PdBi3 (space group Im-3) by r²SCAN+rVV10 -> theoretical band gap with spin-orbit coupling 0.00 eV
Hf2Cu3Ga (space group Fmmm) by r²SCAN -> theoretical band gap with spin-orbit coupling 0.00 eV
TiW (space group Pmmn) by r²SCAN -> theoretical band gap with spin-orbit coupling 0.00 eV
Cu2Te2Se5 (space group C2/m) by HSE -> theoretical band gap with spin-orbit coupling 0.00 eV
K2MnAuS4 (space group Fddd) by r²SCAN+rVV10 -> theoretical band gap with spin-orbit coupling 0.00 eV
K4CuNp3O12 (space group I4/mmm) by r²SCAN -> theoretical band gap with spin-orbit coupling 0.62 eV
Ba2Au3Al4Sn (space group P-4m2) by r²SCAN -> theoretical band gap with spin-orbit coupling 0.00 eV
InSnSe (space group I4/mmm) by HSE -> theoretical band gap with spin-orbit coupling 0.00 eV